Calculated properties

GGA-PBEsol predicts that HfO2 + 6.25 at.% La (cation basis), orthorhombic Pbca, antipolar, with 1.56% of O sites empty to balance the dopant charge (Hf30La2O63 SQS supercell, one configuration, matched to the polar phase's (111) plane at +1% biaxial strain, own lowest-energy orientation) (remark: not checked against measurements) has a total energy difference with respect to the Pca2_1 ferroelectric film of -9.6 meV per formula unit.